We ran LAK ΔSCF on r2SCAN geometries on a Zn atom (neighbours O at 1.91, 1.97, 1.97 and 2.07 Å; nearest metal In at 2.93 Å; 2.52 Å from the defect) at interstitial H (charge +1; as a hydroxyl; nearest metals Zn at 2.5 Å, Ga at 2.7 Å, In at 2.8 Å, Zn at 2.9 Å and Zn at 3.0 Å) in amorphous InGaZnO4 of low density (5.53 g/cm³) (remark: not checked against measurements; a learned potential made the glass; without the cell's charged background, about 0.2 eV higher per unit of positive charge) and found that its XPS chemical shift ΔE$_b$ of the Zn 2p level relative to its mean in the defect-free film is 0.40 eV.